Simulation summary

At the DD-r2SCAN level, the point defect Ru_Al in wurtzite AlN [P6_3mc, #186] (spin state with total moment 0 μB for defect charge +1 and 1 μB for defect charge 0) shows a mass-weighted atomic displacement between the relaxed +1 and 0 charge states of 1.17 amu^½ Å and a max. atomic displacement, +1/0 of 0.16 Å.
According to HISS, Si on Ga's site next to a vacancy of O in InGaZnO4 [P2/m] (with its cations ordered, on the O site with 1 Ga + 3 In neighbours at a mean 2.15 Å, net spin 0 μB at charge +3 and 1 μB at charge +2) (remark: one charge is never the lowest (negative U); the pair isn't bound at some charges) has a mass-weighted atomic displacement between the relaxed +3 and +2 charge states of 5.12 amu^½ Å and a max. atomic displacement, +3/+2 of 0.40 Å.
According to DD-r2SCAN, the point defect Os_Si in α-quartz O2Si (total spin moment of 3 μB in the -1 charge state and 2 μB in the -2 charge state, with a metastable structure in the -1 charge state) has a mass-weighted atomic displacement between the relaxed -1 and -2 charge states of 17.93 amu^½ Å and a max. atomic displacement, -1/-2 of 1.37 Å.
At the HISS level, Mo on Hf's site in monoclinic HfO2 [P21/c] (net spin 2 μB at charge 0 and 3 μB at charge -1) shows a mass-weighted atomic displacement between the relaxed 0 and -1 charge states of 2.98 amu^½ Å and a max. atomic displacement, 0/-1 of 0.30 Å.
At the DD-r2SCAN level, the point defect P_O in B1 MgO (spin state with total moment 1 μB for defect charge +4 and 0 μB for defect charge +3) (remark: it has rearranged away from the named sites; one charge is never the lowest (negative U); an unsure charge correction) shows a mass-weighted atomic displacement between the relaxed +4 and +3 charge states of 1.44 amu^½ Å and a max. atomic displacement, +4/+3 of 0.15 Å.
According to HISS, the (V_As + Si_Ga) complex in zinc-blende AsGa [F-43m, #216] (spin state with total moment 0 μB for defect charge 0 and 1 μB for defect charge -1) (remark: the same atoms are lower as another defect) has a mass-weighted atomic displacement between the relaxed 0 and -1 charge states of 5.07 amu^½ Å and a max. atomic displacement, 0/-1 of 0.56 Å.
According to r²SCAN, the point defect B_i in zinc-blende GeSi [F-43m, #216] (ordered-alloy cell, spin magnetization 0 μB with defect charge +1 and 1 μB with defect charge 0, defect charge +1 taken in a metastable atomic arrangement) (remark: one charge is never the lowest (negative U)) has a mass-weighted atomic displacement between the relaxed +1 and 0 charge states of 3.15 amu^½ Å and a max. atomic displacement, +1/0 of 0.35 Å.
According to HSE, the (V_C + Mg_Si) complex in 4H-CSi (at the h site of Si and the k site of C, spin moment 1 μB in charge state +1 and 0 μB in charge state 0) has a mass-weighted atomic displacement between the relaxed +1 and 0 charge states of 0.88 amu^½ Å and a max. atomic displacement, +1/0 of 0.09 Å.
According to HSE, O vacancy near the amorphous HfO2/amorphous In3GaZn2O8 interface (distance to interface 1 = 2.9 Å, in a-In3GaZn2O8, nearest neighbors 2 × Ga, 2 × In) (remark: one site in one model; one charge is only metastable; the glass itself may hold the carrier; includes a wider rearrangement of the stack; not converged with the cell's size; a lower structure may be missing; this method missed its lab check; includes rebonding) has a ΔQ between the relaxed geometries of charge states +2 and 0 of 22.6 amu^½ Å.
At the HSE level, an O vacancy near the interface of amorphous Al2O3 on amorphous InGaZnO4 (5.1 Å into the amorphous InGaZnO4 from interface 1, at a site bonded to 2 Ga + 2 Zn) (remark: one site in one model; one charge is only metastable; the glass itself may hold the carrier; includes a wider rearrangement of the stack; not converged with the cell's size; a lower structure may be missing; this method missed its lab check; includes rebonding) shows a ΔQ between the relaxed geometries of charge states +2 and 0 of 31.8 amu^½ Å.
According to HSE, the point defect S_O in monoclinic O2Zr [P2_1/c, #14] (O site, CN = 3 (Zr), d_avg = 2.09 Å, M = 0 μB (q = +6), 1 μB (q = +5), metastable at q = +6) (remark: it has rearranged away from the named sites; one charge is never the lowest (negative U); an unsure charge correction) has a mass-weighted atomic displacement between the relaxed +6 and +5 charge states of 10.25 amu^½ Å and a max. atomic displacement, +6/+5 of 1.99 Å.
At the HISS level, the point defect V_O in A-La2O3 (O site with La coordination number 6 and average bond distance 2.73 Å, supercell moment 1 μB for charge +1, 0 μB for charge 0) shows a mass-weighted atomic displacement between the relaxed +1 and 0 charge states of 2.09 amu^½ Å and a max. atomic displacement, +1/0 of 0.08 Å.